Fe2Lu2O7 (space group Fd-3m) | r2SCAN+U | magnetization M 0.73 μB/atom